## hexagonal MgCdZnTe$_{3}$ in P6$_{3}$mc
SCAN+rVV10 results
mean electron effective mass: 0.12 m_e

## tetragonal Ba$_{2}$CdH$_{6}$ in I4/mmm
WC results
remark: without LO-TO splitting
highest zone-center phonon frequency: 1229 cm-1

## Ge₅SnSTeSe₄ in #8
DFT (PBEsol) results
mean distance from the Ge site to its 6 nearest neighbours: 2.835 Å

## orthorhombic Ta$_{11}$Mo in Cmmm
DFT (PBEsol) results
density of states within about 0.4 eV of the Fermi level: 1.206 states/eV per atom

## monoclinic V$_{2}$W$_{2}$Mo$_{3}$ in C2/m, biaxial ε$_{∥}$ = -0.75%, (001) plane
DFT (PBEsol) results
density of states within about 0.2 eV of the Fermi level: 0.502 states/eV per atom
energy relative to the unstrained cell: 2.577 meV/atom
mean in-plane stress, positive in tension: -3.662 GPa

## Cs3CuGe4 in Pmmn
DFT (PBEsol) results
bulk modulus: 18 GPa

## monoclinic HfZr$_{2}$PdNi$_{3}$Sb$_{4}$ in Pm, biaxial ε$_{∥}$ = +1.6%, (001) plane
DFT (r2SCAN) results
computed band gap: 0.00 eV

## rhombohedral TlCu$_{2}$InCl$_{6}$ in R$\bar{3}$, ε_[11$\bar{2}$0] = -0.75%, uniaxial
DFT (r2SCAN) results
volume: 27.6 Å³/atom

## monoclinic C$_{22}$H$_{18}$B$_{2}$ in P2$_{1}$/c, at p = 4 GPa
r2SCAN0 results
computed band gap: 3.28 eV

## K2ZrTiO6 in Cm, +1.6% uniaxial strain along [100], other dimensions held
hybrid DFT (HSE06) results
mean electron effective mass: 1.51 m_e

## orthorhombic Rb$_{2}$PdSSe in Imm2
DFT (r2SCAN) results
volume: 28.1 Å³/atom

## orthorhombic V$_{2}$Pd$_{3}$Pt$_{3}$ in Pmmm
DFT (PBEsol) results
formation energy: -0.39 eV/atom